Zn at the coincidence interface of Rh(111) with N-terminated WC-type TaN(0001), most stable site, one solute atom per 1.00 nm², matched at 16:13 surface cells, rotated by 13.9°, TaN strained by 1.5% and 1.5% / r²SCAN (remark: an idealized interface, with no sites tried inside the TaN) / nearest N neighbor distance of the Zn solute 2.34 Å / nearest Rh neighbor distance of the Zn solute 2.59 Å / Bader charge of solute Zn 0.68 e / Voronoi volume of the Zn solute 13.1 Å^3